compound	symmetry	system	method	heat-carrier mean free path (median) [nm]	median phonon group velocity (heat-carrying modes) [km/s]	median phonon scattering time for heat-carrying modes [ps]
alpha-Na2S2	-	for T = 300 K	r²SCAN	8.2	2.8	2.9
SrHfGeO5	C2/c, #15	for T = 300 K	r²SCAN	6.3	2.3	2.8
BiCdSe2Br	Pnma, #62	for T = 300 K	r²SCAN+rVV10	13	1.3	9.5
Ba3GeO	Pnma	at 300 K	r²SCAN+rVV10	9.3	1.7	6.4
Ba3Fe2O6	I4/mmm, #139	for T = 600 K	r²SCAN+U	16	2.8	4.9
SmScO3	Pnma	at 300 K	r²SCAN	64	3.2	16
Nd3Si2O8Cl	C2/c, #15	for T = 300 K	r²SCAN	16	2.6	5.2
ZnIn2CrO6	P1	at 600 K	r²SCAN+U	17	3.0	5.1
PbGe(PO4)2	C2/c, #15	for T = 600 K	r²SCAN	0.80	1.9	0.41
TiGeO4	Cmmm, #65	for T = 300 K	r²SCAN	23	4.6	4.7
Ca2NbWO6	P21/c, #14	for T = 300 K	r²SCAN+U	34	3.3	8.7
Zn2SiO4-III	Pnma	at 600 K	r²SCAN	46	2.8	16